When a vacancy–vacancy defect pair (VO–VO) in low quartz (silicon(IV) oxide) (charge -1, spin 1/2, about C2 symmetry, nucleus: Si with 2 O at 1.68 Å and 2 Si at 2.53 Å, with the most spin) is calculated with DD-PBE0 on HSE06 geometries, the net unpaired spin inside the atomic Voronoi polyhedron is 0.339 electrons. We ran DD-PBE0 on HSE06 geometries on a vacancy of Ga next to a vacancy of P in zinc-blende GaP in F-43m (charge +1, spin 1/2, about Cs symmetry, nucleus: Ga with 4 P at 2.35 to 2.38 Å, 2.35 Å from the atom with the most spin) and found that its net unpaired spin inside the atomic Voronoi polyhedron is 0.006 electrons. When a titanium interstitial defect (Ti_i) in 4H-carborundum (4H polytype, charge +1, spin 3/2, about C3v symmetry, nucleus: Si with 4 C at 1.79 to 1.98 Å and 1 Ti at 2.22 Å, 2.22 Å from the atom with the most spin, mean of 3 alike) is calculated with DD-PBE0 on HSE06 geometries, the net unpaired spin inside the atomic Voronoi polyhedron is 0.083 electrons. We ran PBEsol on HSE06 geometries on lithium incorporated on the hafnium sublattice (LiHf) in monoclinic hafnium(IV) oxide in #14 (charge -2, spin 1/2, about C1 symmetry, nucleus: Hf with 7 O at 2.04 to 2.26 Å, 4.76 Å from the atom with the most spin) (remark: this charge is never the stable one) and found that its net unpaired spin inside the atomic Voronoi polyhedron is 0.001 electrons. We ran PBEsol on HSE06 geometries on a substitutional nickel dopant (NiSi) in diamond cubic elemental silicon in #227 (charge -1, spin 1/2, about Cs symmetry, nucleus: Si with 1 Ni at 2.24 Å and 3 Si at 2.30 to 2.38 Å, 2.24 Å from the atom with the most spin) (remark: not the lowest state that a search found; the ground state is unsure) and found that its net unpaired spin inside the atomic Voronoi polyhedron is 0.017 electrons. When iron incorporated on the silicon sublattice (FeSi) in beta-trisilicon tetranitride (charge +1, spin 5/2, about Cs symmetry, nucleus: Fe with 4 N at 1.84 to 2.00 Å, part of the defect and with the most spin) is calculated with DD-PBE0 on HSE06 geometries (remark: a state with opposed spins is lower; not HSE06's ground state), the net unpaired spin inside the atomic Voronoi polyhedron is 3.820 electrons. When a nitrogen–vacancy defect pair (NO–VO) in zircon-type hafnium(IV) silicate (charge +2, spin 1/2, about Cs symmetry, nucleus: Hf with 6 O at 2.04 to 2.32 Å and 1 N at 2.20 Å, 2.2 Å from the atom with the most spin) is calculated with PBEsol on HSE06 geometries, the net unpaired spin inside the atomic Voronoi polyhedron is -0.007 electrons. We ran HSE06 on an aluminum–vacancy defect pair (AlSn–VO) in rutile tin(IV) oxide (charge +2, spin 1/2, about Cs symmetry, nucleus: Sn with 6 O at 2.04 to 2.10 Å, 4.91 Å from the atom with the most spin, mean of 2 alike) and found that its net unpaired spin inside the atomic Voronoi polyhedron is 0.000 electrons. When interstitial N in HfZrO4 in Pc (polar orthorhombic phase, Hf and Zr in alternate (001) planes, charge +2, spin 1/2, about C1 symmetry, nucleus: Hf with 7 O at 2.07 to 2.30 Å, 3.09 Å from the atom with the most spin) is calculated with DD-PBE0 on HSE06 geometries, the net unpaired spin inside the atomic Voronoi polyhedron is 0.010 electrons.